## reaction Ru(EtCp)(dmpd)* → Ru(dmpd)* + (EtCp)* on Ru(0001) precovered with 5.0 H per nm², 1.59 nm² cell, dmpd: 2,4-dimethylpentadienyl
RPBE//rev-vdW-DF2 results
remark: the search may have missed a lower arrangement of the layer; DFT didn't follow the whole path; the saddle is mainly another motion than the bond's breaking; the clean surface's value is doubtful
E_TS(covered) − E_TS(clean), both relative to the gas phase: 0.24 eV

## surface reaction Mo(N(CH3)2)4(ads) → Mo(CH3NCH2)(N(CH3)2)3(ads) + H(ads) on Mo(110) at a preadsorbed C coverage of 9.1 nm⁻², slab area 1.75 × 10⁻¹⁴ cm² per cell
r²SCAN+rVV10//rev-vdW-DF2 results
remark: the same calculation in rev-vdW-DF2 missed its lab check on clean surfaces' barriers; the layer has a lower arrangement that the search missed; the surface itself rearranges; counts from the reactant's rearranged layer; may include a further rebuilding of the surface; the clean surface's value is doubtful; the clean surface's cell may differ in width
E_TS(covered) − E_TS(clean), both relative to the gas phase: -0.22 eV

## *Rh(CH2CHCH2)3 → *Rh(CH2CHCH2)2(CH2CHCH) + *H on NH*-precovered Rh(111), 3.8 NH* nm⁻², slab area 1.57 × 10⁻¹⁴ cm² per cell
RPBE//rev-vdW-DF2 results
remark: it binds differently on the clean surface
E_TS(covered) − E_TS(clean), both relative to the gas phase: 0.61 eV

## the reaction Ir(EtCp)(chd)* → Ir(cyclo[CH2CHCHCHCHCH])(EtCp)* + H* on Ir(111) precovered with 7.4 O per nm², 1.61 nm² cell, chd: 1,3-cyclohexadiene
RPBE//rev-vdW-DF2 results
remark: it binds differently on the clean surface
E_TS(covered) − E_TS(clean), both relative to the gas phase: 0.25 eV